r2SCAN+rVV10 and r2SCAN predicts that orthorhombic BaTeS$_{2}$ (space group Imm2) has a main Raman peak position of 52 1/cm, an area % of the strongest Raman peak of 49, an absolute Raman scattering efficiency of the strongest line of 8700 ×10⁻⁹ per cm per sr, a total Raman scattering efficiency of 18000 ×10⁻⁹ per cm per sr and a Tr(ε$_{∞}$)/3 of 5.73.